crystal; space group; system; method; result
AlScGa2As4; Pm, no. 6; (1+1) SL; PBE; "density ρ 4.209 g/cm^3; average nearest-neighbour interatomic distance 2.512 Å; lattice parameter a 7.208 Å; lattice parameter b 4.114 Å; c-axis length 7.223 Å; lattice angle β of the conventional cell 109.7 degrees"
PdNiPt2Ge4; Pm, no. 6; (2+2) SL; PBE; heat of formation -0.42 eV per atom